{"formula": "bare θ-TaN(0001), ending in Ta", "case": "surface Ta atom (bonded to 3 N, and to O and 2 C of the adsorbate; 0.1 Å above the adsorbate-free surface's top heavy atom) beside reacted Mo(CO)6 (split into C5MoO5 (on Ta) and CO (on Ta)), areal coverage of 1.12 per square nanometer", "xc": "PBEsol ΔSCF on r2SCAN+rVV10 geometries", "remark": "its lab check passed, but had no case like this; the surface is metastable, as it has a lower form; other products may be lower", "Ta 4f7/2 relative binding energy (substrate line set to zero) [eV]": 0.11}